DFT results

Task: estimate the r²SCAN result for Pb2Cd2SnSe5 (R-3m, No. 166) (R-3m chemical order, 25% hetero-pairs).
Answer: energy relative to the R-3m order with 0% unlike pairs -3.839 meV/atom

Q: What does HSE06 give for Zr2WTi2C5 (R-3m, No. 166) (R-3m chemical order, 25% hetero-pairs) (remark: doubtful: it includes the strain energy of another functional's geometry)?
A: The energy relative to the R-3m order with 0% unlike pairs is 7.786 meV/atom.